Within r2SCAN, InGa4AlN6 (P3) (-1.5% uniaxial strain along [0001], other dimensions held) is found to have a strong-absorption onset (α = 10 μm⁻¹) of 3.869 eV, an optical reflectivity at a wavelength of 589 nm of 17.68 %, an index of refraction at 589 nm of 2.451, an absorption index k at 589 nm of 0.001, an index of refraction at 193 nm of 2.760 and an absorption index k at 193 nm of 1.052.

hexagonal MgCdZnSe3 (P6_3mc, No. 186) (under an applied pressure of 3 GPa) was studied in evGW0@r²SCAN, where its strong-absorption onset (α = 10 μm⁻¹) equals 3.986 eV, its optical reflectivity at a wavelength of 589 nm equals 16.67 %, its index of refraction at 589 nm equals 2.380, its absorption index k at 589 nm equals 0.000, its index of refraction at 193 nm equals 2.582 and its absorption index k at 193 nm equals 1.501.

Within r2SCAN, tetragonal SnGe2SiS8 (P-4, No. 81) (at the lattice parameters of SnGe2SiSe8) is found to have a strong-absorption onset (α = 10 μm⁻¹) of 2.898 eV, an optical reflectivity at a wavelength of 589 nm of 18.83 %, an index of refraction at 589 nm of 2.533, an absorption index k at 589 nm of 0.000, an index of refraction at 193 nm of 2.283 and an absorption index k at 193 nm of 1.437.

orthorhombic Zn3HgSe2Te2 (Amm2, No. 38) (at the lattice parameters of Cd3HgSe2Te2) was studied in GAM, where its strong-absorption onset (α = 10 μm⁻¹) equals 1.680 eV, its optical reflectivity at a wavelength of 589 nm equals 34.64 %, its index of refraction at 589 nm equals 3.421, its absorption index k at 589 nm equals 1.179, its index of refraction at 193 nm equals 1.491 and its absorption index k at 193 nm equals 2.104.

PbTiAs2O8 (C2/m) (on the lattice of BaTiAs2O8) was studied in TASK, where its strong-absorption onset (α = 10 μm⁻¹) equals 4.185 eV, its optical reflectivity at a wavelength of 589 nm equals 10.03 %, its index of refraction at 589 nm equals 1.927, its absorption index k at 589 nm equals 0.000, its index of refraction at 193 nm equals 2.148 and its absorption index k at 193 nm equals 0.554.

monoclinic MgHg2S3 (Cm, No. 8) (Cm ordering) was studied in r2SCAN, where its strong-absorption onset (α = 10 μm⁻¹) equals 2.305 eV, its optical reflectivity at a wavelength of 589 nm equals 22.38 %, its index of refraction at 589 nm equals 2.740, its absorption index k at 589 nm equals 0.363, its index of refraction at 193 nm equals 2.480 and its absorption index k at 193 nm equals 1.302.

orthorhombic Be2Zn2STe3 (Pmm2, No. 25) (under an applied pressure of 1 GPa) was studied in HSE06, where its strong-absorption onset (α = 10 μm⁻¹) equals 3.815 eV, its optical reflectivity at a wavelength of 589 nm equals 20.78 %, its index of refraction at 589 nm equals 2.675, its absorption index k at 589 nm equals 0.000, its index of refraction at 193 nm equals 2.647 and its absorption index k at 193 nm equals 2.784.

Within GW (G0W0 from HSE06), monoclinic Ba2BiTaO6 (uniaxial strain ε = +1.5% along [001]) is found to have a strong-absorption onset (α = 10 μm⁻¹) of 4.464 eV, an optical reflectivity at a wavelength of 589 nm of 14.44 %, an index of refraction at 589 nm of 2.226, an absorption index k at 589 nm of 0.000, an index of refraction at 193 nm of 2.781 and an absorption index k at 193 nm of 1.323.

monoclinic TiSeS4 (P2/m, No. 10) was studied in HSE06+D3, where its strong-absorption onset (α = 10 μm⁻¹) equals 1.530 eV, its optical reflectivity at a wavelength of 589 nm equals 47.21 %, its index of refraction at 589 nm equals 3.776, its absorption index k at 589 nm equals 2.409, its index of refraction at 193 nm equals 1.379 and its absorption index k at 193 nm equals 2.546.

Within HSE06, trigonal Na2TeF6 (P-31m, No. 162) (P-31m site ordering, fraction of unlike pairs = 67%) is found to have a strong-absorption onset (α = 10 μm⁻¹) of 5.676 eV, an optical reflectivity at a wavelength of 589 nm of 5.119 %, an index of refraction at 589 nm of 1.585, an absorption index k at 589 nm of 0.000, an index of refraction at 193 nm of 1.714 and an absorption index k at 193 nm of 1.902.

orthorhombic ScBiO4 (Cmmm, No. 65) was studied in PBEsol (remark: doubtful: two programs disagree under PBEsol), where its strong-absorption onset (α = 10 μm⁻¹) equals 2.160 eV and its absorption index k at 193 nm equals 1.477.

tetragonal strontium stannate (I4/mcm, No. 140) (under an applied pressure of 1.5 GPa) was studied in r2SCAN, where its strong-absorption onset (α = 10 μm⁻¹) equals 4.240 eV, its optical reflectivity at a wavelength of 589 nm equals 11.24 %, its index of refraction at 589 nm equals 2.009, its absorption index k at 589 nm equals 0.000, its index of refraction at 193 nm equals 2.291 and its absorption index k at 193 nm equals 0.322.